Calculated properties

| crystal | case | theory | remark | result |
|---|---|---|---|---|
| aqueous cleavage of the Ge-Si bond of Ge(OH)2-Si on an edge of a ten-atom cage cut from silicon and capped with H, as on a (100) face, with Si elsewhere (a cluster model of SiGe) by HF | 3 further explicit waters, etchant at 1 mol/L, associative path | PBE0-D3(BJ)/SMD//B3LYP-D4 | this method missed its lab check; no saddle was found, so a constrained structure stands in for it | ΔG_TS2 relative to the free reactants (Ge-Si breaking, T = 25 °C) 128.7 kJ mol⁻¹ |
| (111)-oriented β-PbF₂ surface | reaction Pb* + 2 F* + HCOOH(g) → Pb vacancy + PbF(HCOO)(g) + HF(g) at a top Pb atom (originally bonded to 7 F), 1.35 nm² cell | ωB97M-V//r2SCAN+rVV10 | r2SCAN+rVV10 missed its lab check on which materials etch; may include a rearrangement of the surface; the vacancy's form may be peculiar to r2SCAN+rVV10 | net reaction energy per atom removed 2.63 eV |
| GaN(101̄0) passivated by one OH on each outermost Ga and one H on each outermost N, with 2.0 HF per nm² adsorbed | reaction HF(g) → HF(surface, split or whole), 0.99 nm² cell | r2SCAN+rVV10 | not checked against measurements; a rebuilt layer, which a real surface needn't reach | average reaction energy from zero to this coverage -1.15 eV; incremental reaction energy, averaged from 1.0 per nm² up to this coverage -1.10 eV |
| h-boron nitride | C_N–Be_B complex, at the measured lattice, charge 0, spin 1, about C2v symmetry, nucleus: B with 2 N at 1.42 to 1.44 Å and 1 C at 1.50 Å, 1.5 Å from the atom with the most spin, mean of 2 alike | HSE06 | the ground state is unsure | ¹¹B nuclear quadrupole coupling eQV_zz/h 3.84 MHz; ηQ 0.22; N↑ − N↓ in the atom's Voronoi cell 0.051 electrons; net s-electron spin within the atom's projector augmented-wave sphere -0.003 electrons; p-projected spin magnetization within the atom's PAW sphere 0.012 electrons |
| fluorinated monoclinic HfO₂(001) with 7.6 × 10¹⁴ bridging F atoms/cm² | C atom (bonded to 3 F and C; C-F 1.31 to 1.42 Å, C-C 1.55 Å) of intact adsorbed hexafluoroacetylacetone (enol), coverage 0.95 per nm² | r2SCAN ΔSCF on r2SCAN+rVV10 geometries | its lab check passed, but had no case like this; one of several forms of this termination; the surface is metastable, as it has a lower form; at best metastable, as a reacted form is lower | EB(C 1s) (adsorbate-free surface E_vac = 0, calibrated to one experimental line) 298.45 eV |
| otherwise H-saturated Ge(001)(2×1) | reaction GeH3SiH3(g) → GeH3* + SiH3* (dissociative adsorption) at the two atoms of one dimer (bare Ge and bare Ge), 2.56 nm² cell | r2SCAN+rVV10 | - | ZPE contribution to the surface reaction barrier Ea, referenced to the adsorbed reactant 0.01 eV; zero-point energy correction to the transition-state energy relative to the separated reactants 0.03 eV; zero-point energy correction to the adsorption energy before reaction 0.02 eV; change in the product's energy relative to the separated reactants on including ZPE 0.03 eV |
| amorphous In-Ga oxide (In:Ga = 1:2) | O atom (bonded to 3 Ga; to 1 In and 3 Ga without the defect; 2.50 Å from the defect) at an O vacancy holding one H (charge -1; as H on metal; the missing O was bonded to 3 Ga; nearest metals Ga at 1.9 Å, Ga at 2.1 Å, Ga at 2.4 Å, Ga at 2.7 Å and Ga at 3.4 Å) | LAK on r2SCAN geometries | such values missed their lab check; a learned potential made the glass; it may ionize in a larger cell; metals trap two of the electrons, and in HSE06 such forms are almost never as stable as charge +1 | ¹⁷O QCC (C_Q) -3.72 MHz |
| Cu on Ga's site with added H near the interface of amorphous SiO2 on amorphous InGaZnO4 | 2.8 Å into the amorphous InGaZnO4 from interface 1 | HSE06 | one site in one model; a broken-symmetry spin state | net magnetic moment (spin only) in charge state +3 0.00 μB; highest Hirshfeld atomic spin density, on Cu, q = +3 0.24 μB |